Simulation summary

Within HSE06, on the structure from r2SCAN, of the electrons alone, at long wavelengths, Cd2Zn2TeSe3 (space group C2) is found to have a refractive index n (HSE06) of 2.537 and a HSE06-calculated refractive-index anisotropy Δn of 0.025.
Li4Ni3Sn3Sb2O16 (space group Cm) was studied in HSE06, on the structure from r2SCAN+U, of the electrons alone, at long wavelengths, where its refractive index n (HSE06) equals 1.926 and its HSE06-calculated refractive-index anisotropy Δn equals 0.024.
pyrochlore Dy2Pt2O7 was studied in HSE06, on the structure from PBE0, of the electrons alone, at long wavelengths, where its refractive index n (HSE06) equals 2.384 and its HSE06-calculated refractive-index anisotropy Δn equals 0.000.
CuNbN2 (space group R-3m) was studied in HSE06, on the structure from r2SCANh, of the electrons alone, at long wavelengths, where its refractive index n (HSE06) equals 3.434 and its HSE06-calculated refractive-index anisotropy Δn equals 0.564.
Within HSE06, on the structure from r2SCAN, of the electrons alone, at long wavelengths, LiBeSb (space group P63mc) is found to have a refractive index n (HSE06) of 3.393 and a HSE06-calculated refractive-index anisotropy Δn of 0.110.
Li3B3As2O9 (space group P21/c) was studied in HSE06, on the structure from r2SCANh, of the electrons alone, at long wavelengths, where its refractive index n (HSE06) equals 1.748 and its HSE06-calculated refractive-index anisotropy Δn equals 0.184.
Sc2In4O9 (space group P-3c1) was studied in HSE06, on the structure from r2SCANh, of the electrons alone, at long wavelengths, where its refractive index n (HSE06) equals 2.012 and its HSE06-calculated refractive-index anisotropy Δn equals 0.054.
beta-K2SO4-type barium orthosilicate was studied in HSE06, on the structure from r2SCAN0, of the electrons alone, at long wavelengths, where its refractive index n (HSE06) equals 1.800 and its HSE06-calculated refractive-index anisotropy Δn equals 0.027. Experiment gives Ba2SiO4 (Pnma) a refractive index of 1.83 (at 589 nm, greatest principal value).
cubic strontium germanate was studied in HSE06, on the structure from r2SCAN, of the electrons alone, at long wavelengths, where its refractive index n (HSE06) equals 2.001 and its HSE06-calculated refractive-index anisotropy Δn equals 0.000.
Within HSE06, on the structure from r2SCAN, of the electrons alone, at long wavelengths, Sc3O4Br (space group Cmcm) is found to have a refractive index n (HSE06) of 2.028 and a HSE06-calculated refractive-index anisotropy Δn of 0.028.
chalcopyrite MgSnAs2 (space group I-42d) was studied in HSE06, on the structure from r2SCANh, of the electrons alone, at long wavelengths, where its refractive index n (HSE06) equals 3.037 and its HSE06-calculated refractive-index anisotropy Δn equals 0.110.
Within HSE06, on the structure from r2SCAN, of the electrons alone, at long wavelengths, Sr2PbO4-type cadmium stannate is found to have a refractive index n (HSE06) of 2.089 and a HSE06-calculated refractive-index anisotropy Δn of 0.024.
Within HSE06, on the structure from r2SCANh, of the electrons alone, at long wavelengths, chalcopyrite zinc silicon arsenide (space group I-42d) is found to have a refractive index n (HSE06) of 3.196 and a HSE06-calculated refractive-index anisotropy Δn of 0.024. When it is measured, the refractive index is 3.19 (chalcopyrite, at 10600 nm).
beta-hafnium molybdate (space group C2/c) was studied in HSE06, on the structure from r2SCANh, of the electrons alone, at long wavelengths, where its refractive index n (HSE06) equals 2.039 and its HSE06-calculated refractive-index anisotropy Δn equals 0.053.